- amorphous indium zinc oxide with an atomic In:Zn ratio of 1:1, O atom (bonded to 2 In and 1 Zn at 1.93 to 2.10 Å), quenched structure 4, no defects: DFT-r2SCAN (remark: such values missed their lab check; a learned potential made the glass) quadrupole coupling C_Q of ¹⁷O 4.87 MHz, field-gradient asymmetry η 0.30
- a free-standing (111) film of 5 cation layers cut from cubic P-43m ZrO2, bare, held to its symmetry: PBEsol on r2SCAN+rVV10 geometries (remark: not checked against measurements) energy of the crystal that it was cut from relative to the bulk monoclinic (P21/c) phase 100.1 meV per cation
- 2×1 reconstruction of the clean Ge(001) surface, reaction AsH3(g) → AsH2* + H* (dissociative adsorption; AsH2 goes to the Si atom and H to the Ge atom) at the two atoms of one dimer (bare Ge and bare Si), A = 2.56 nm² per surface cell: transition-state theory on RPBE//r2SCAN+rVV10 (remark: r2SCAN+rVV10 missed its lab check on barriers) log10 of the rate of crossing the barrier in s⁻¹ (from the gas at 1 Torr, per free site, 300 °C) -1.0, log10 of the rate of crossing the barrier in s⁻¹ (from the gas at 1 Torr, per free site, 400 °C) -0.5, log10 of the rate of crossing the barrier in s⁻¹ (from the gas at 1 Torr, per free site, 500 °C) -0.1, log10 of the rate constant of crossing the barrier in s⁻¹ (from the adsorbed state, 300 °C) 7.6, log10 of the rate constant of crossing the barrier in s⁻¹ (from the adsorbed state, 400 °C) 8.3, log10 of the rate constant of crossing the barrier in s⁻¹ (from the adsorbed state, 500 °C) 8.9
- gaseous gallium monochloride (GaCl), Cl atom (bonded to Ga), isolated molecular species: r2SCAN ΔSCF on r2SCAN+rVV10 geometries (remark: its lab check passed, but lacked some of these elements) core-level Cl 2p3/2 binding energy (from the vacuum level, calibrated to one measured line) 204.97 eV, core-level Cl 2p3/2 binding-energy shift (relative to Cl bonded to H in gaseous HCl) -2.42 eV, initial-state part of the Cl 2p3/2 shift (relative to Cl bonded to H in gaseous HCl) -1.07 eV, final-state (screening) part of the Cl 2p3/2 shift (relative to Cl bonded to H in gaseous HCl) -1.35 eV
- β-silicon nitride, Ti$_{\mathrm{Si}}$-V$_{\mathrm{N}}$ pair, charge -2, spin 1/2, on the N site with 3 Si at a mean 1.74 Å, about Cs symmetry, nucleus: Si with 4 N at 1.67 to 1.75 Å, 3.02 Å from the atom with the most spin: DD-PBE0 on HSE06 geometries (remark: the isotropic part lacks core polarization) isotropic ²⁹Si hyperfine coupling a -14.0 MHz, axial ²⁹Si hyperfine coupling b (A∥ = a + 2b) -1.13 MHz
- amorphous InGaZnO4 with 6.9 OH per nm², reaction O-TaCl4* + H2O → O-TaCl3(OH)* + HCl (co-reactant's ligand exchange; following O-H* + TaCl5 → O-TaCl4* + HCl; the grafted Ta is bonded to one O and one OH of the surface), 1.16 nm² cell: r2SCAN+rVV10 (remark: this method missed its lab check on barriers; a higher saddle may lie on the way; one patch of a glass that a learned potential made; other bonds change too) activation barrier (from the adsorbed state) 1.29 eV, overall barrier (largest rise from any state to a later one, desorption included) 1.32 eV
- the gas-phase dissociative ionization e⁻ + GaMeI2 → GaI2⁺ + CH3 + 2 e⁻: ωB97M-V//ωB97X-D3(BJ) (remark: not checked against measurements) thermochemical threshold energy at 0 K 10.40 eV
- amorphous phase of In-Ga-Zn-O with 2:1:1 cation stoichiometry, O atom (bonded to 3 In; 2.76 Å from the defect) at interstitial H (charge -1; as a hydroxyl; nearest metals In at 2.6 Å, Zn at 2.6 Å, In at 2.6 Å, In at 2.6 Å and Zn at 2.7 Å): DFT-r2SCAN (remark: not checked against measurements; a learned potential made the glass; it may ionize in a larger cell; metals trap two of the electrons, and in HSE06 such forms are almost never as stable as charge +1; without the cell's charged background, about 0.2 eV higher per unit of positive charge; with the core hole its sign may differ) initial-state O 1s binding-energy shift (relative to its element's mean in the defect-free film) -0.57 eV, initial-state O 1s binding-energy shift (relative to the same atom without the defect) 0.01 eV